r²SCAN predicts that an O atom (bonded to 3 Ga; 2.62 Å from the defect) at an O vacancy holding one H (charge -1; as H on metal; the missing O was bonded to 3 Ga; nearest metals Ga at 1.4 Å, Ga at 1.5 Å, Ga at 2.6 Å, Ga at 2.8 Å and Ga at 3.4 Å) in amorphous form of Ga2O3 (remark: such values missed their lab check; a learned potential made the glass; the structure isn't a minimum in HSE06; metals trap two of the electrons) has a quadrupole coupling C_Q of ¹⁷O of 4.87 MHz and a field-gradient asymmetry η of 0.70.
r2SCAN on HSE06 geometries predicts that Au on Al's site in wurtzite AlN (P63mc) (charge +2, spin 1, about C3v symmetry, nucleus: Al with 4 N at 1.87 to 1.96 Å, 3.11 Å from the atom with the most spin, mean of 3 alike) has a quadrupole coupling eQVzz/h of ²⁷Al of 5.85 MHz and a net spin on the atom (in its Voronoi cell) of 0.003 electrons.
RPBE on r2SCAN geometries gives interstitial Ru in Ta5N6 (P63/mcm) (remark: not checked against measurements) a solution energy (against bulk Ru) of 4.45 eV.
ωB97X-D3(BJ) predicts that the gas-phase protolysis Hf(OH)2I2 + H2O → Hf(OH)3I + HI has a Hf-O distance (new bond in the first product) of 1.91 Å, a Hf-O Mayer bond order (new bond in the first product) of 1.06, a Hirshfeld charge on the Hf in the first product of 0.78 e, a H-I distance (new bond in the second product) of 1.61 Å and a H-I Mayer bond order (new bond in the second product) of 0.99.
r²SCAN predicts that a Zn atom (bonded to 4 O; to 5 O without the defect; 2.27 Å from the defect) at an O vacancy holding one H (charge +1; as H on metal; the missing O was bonded to 1 Ga and 3 Zn; nearest metals Ga at 1.7 Å, Zn at 2.0 Å, Zn at 2.3 Å, Zn at 2.4 Å and Zn at 3.4 Å) in amorphous Ga-Zn mixed oxide with a molar Ga-to-Zn ratio of 1:5 (remark: not checked against measurements; a learned potential made the glass; without the cell's charged background, about 0.2 eV higher per unit of positive charge; with the core hole its sign may differ) has an initial-state Zn 1s binding-energy shift (relative to its element's mean in the defect-free film) of 0.38 eV and an initial-state Zn 1s binding-energy shift (relative to the same atom without the defect) of 0.56 eV.
HISS predicts that the Rh_Hf defect in hafnium zirconium oxide (HfZrO4) (Pc) (net spin 2 μB at charge +1 and 1 μB at charge 0) (remark: the host also self-traps holes; such barriers missed their lab check, and real ones can be far lower) has a Marcus capture barrier (hole capture at charge 0) of 0.02 eV.
ωB97X-D3(BJ) predicts that the reactant complex of the gas-phase ligand exchange Ru(CH2CHCH2)2(cod) + Al(CH3)3 → Ru(CH2CHCH2)(CH3)(cod) + Al(CH2CHCH2)(CH3)2 (singlet; cod: 1,5-cyclooctadiene) has an entropy at 298 K and 1 bar relative to the separated reactants of -169.7 J/(mol K) and a total Hirshfeld charge on the first reactant's atoms of 0.20 e.
r2SCAN + one-dimensional multiphonon theory with HSE06 coupling predicts that interstitial Ta in wurtzite GaN (P63mc) (net spin 1 μB at charge +2 and 0 μB at charge +1, in a metastable form at charge +2) (remark: the same atoms are lower as another defect; the carrier changes its orbital on the way; such values missed their lab check badly, and real capture can be far faster) has a direct multiphonon capture cross-section at 300 K (electron capture at charge +2) of 1.4e-13 cm².
harmonic transition-state theory on rev-vdW-DF2 predicts that decomposition of adsorbed Ru(CH3)F4 to adsorbed RuF4 and adsorbed CH3 on Al/Ru-terminated RuAl(110) (remark: this method missed its lab check on barriers; the barrier may be far too high, as the top wasn't joined to the reactant; no saddle, as the path falls straight to the products) has a log10 of the forward rate constant in s⁻¹ (200 °C) of 8.2, a log10 of the forward rate constant in s⁻¹ (300 °C) of 8.9, a log10 of the forward rate constant in s⁻¹ (400 °C) of 9.4 and a log10 of the backward rate constant in s⁻¹ (300 °C, per site at unit coverages) of 4.9.
GGA-PBEsol gives a 3-atom Co cluster on hydroxylated monoclinic HfO2(-111), with 2.3 terminal OH and 2.3 bridging OH per nm² (unreacted with the surface) (remark: the same calculation in r2SCAN+rVV10 missed its lab check; rests on an intact structure that is metastable against reacting with the surface) an energy of the heaped or upright form less the flat-lying form of 0.47 eV.
r2SCAN on r2SCAN+rVV10 geometries gives an N atom (bonded to 2 C and Hf, and to Ta of the surface; N-C 1.47 to 1.48 Å, N-Hf 2.13 Å, N-surface Ta 2.37 Å) of intact adsorbed Hf(NEtMe)4 on adsorbate-free cubic-phase TaN(100) with structural distortion (coverage 0.65 per nm²) (remark: the thin slab distorts; the surface is metastable, as it has a lower form; the hole is probably overscreened in this small cell) a Bader charge of N (with the core hole, counting its charge) of -1.20 e and an adsorbate's gain of Bader electrons with the core hole (which overstates the charge transfer) of 0.60.
RPBE//r2SCAN+rVV10 gives the reaction HCl(g) → HCl(surface, split or whole) on initially bare α-quartz SiO2(0001), closed by siloxane bridges, after adsorbing 2.8 HCl per nm² (1.44 nm² cell) (remark: not checked against measurements; a rebuilt layer, which a real surface needn't reach) a mean reaction energy (from 1.4 per nm² up to this coverage) of -0.46 eV.
r²SCAN gives vanadium incorporated on the silicon sublattice next to magnesium incorporated on the silicon sublattice in 4H-CSi (P63mc) (4H polytype, charge -1, Cs symmetry) (remark: the structure may be metastable in r2SCAN) a mean distance from Mg to 4 C neighbours (for the defect's Mg) of 2.090 Å and a net spin moment of 0 μB.
r2SCAN+rVV10 gives a shorted capacitor of polar (Pca21) HfO2 (111) between Ru(0001) electrodes (6 cation planes thick, hcp Ru strained to fit the film, abrupt single-domain model, polarization counted from cubic fluorite, with 1/2 O added for each outermost cation at its top interface, polarized toward the top interface) (remark: not checked against measurements) an out-of-plane polarization in the film's middle as a share of the bulk's of 120 %.
r2SCAN-D4//ωB97X-D3(BJ) predicts that the gas-phase dissociative ionization e⁻ + BMe3(OMe2) → BMe3 + Me2O⁺ + 2 e⁻ (remark: not checked against measurements) has a thermochemical threshold energy at 0 K of 9.61 eV.
LAK on r2SCAN geometries gives a Zn atom (bonded to 4 O at 1.91 to 2.10 Å) in amorphous Ga-Zn mixed oxide with a molar Ga-to-Zn ratio of 1:2 (defect-free, quenched sample 4) (remark: such values missed their lab check; a learned potential made the glass) a quadrupole coupling C_Q of ⁶⁷Zn of 34.9 MHz.